Rh3CuO6 [Cmmm] was studied in r²SCAN, where its net magnetic moment μ equals 0.00 μ_B/atom.
Within r²SCAN, CeNiScSe3 [Cmcm] is found to have a net magnetic moment μ of 0.17 μ_B/atom.
Ni2Co7 [P-31m] was studied in r²SCAN, where its net magnetic moment μ equals 1.58 μ_B/atom.
CuPd4Fe3 [P4/mmm] was studied in r²SCAN, where its net magnetic moment μ equals 1.35 μ_B/atom.
Within r²SCAN+U+rVV10, NiGa2Cl8 [C2/c] is found to have a net magnetic moment μ of 0.00 μ_B/atom.
BaCuHgF6 [C2] was studied in r²SCAN+U, where its net magnetic moment μ equals 0.11 μ_B/atom.
Within r²SCAN, Ru2HgTlO8 [C2/m] is found to have a net magnetic moment μ of 0.00 μ_B/atom.
V2PuNa3Se6 [C2/m] was studied in r²SCAN, where its net magnetic moment μ equals 0.75 μ_B/atom.
AuSc4C2 [Cmcm] was studied in r²SCAN, where its net magnetic moment μ equals 0.00 μ_B/atom.
Within r²SCAN+U, PuZnSrO5 [C2/c] is found to have a net magnetic moment μ of 0.00 μ_B/atom.
Fe2Ir4GaAl [P4/mmm] was studied in r²SCAN, where its net magnetic moment μ equals 1.14 μ_B/atom.
VCs6F12 [R-3] was studied in r²SCAN, where its net magnetic moment μ equals 0.05 μ_B/atom.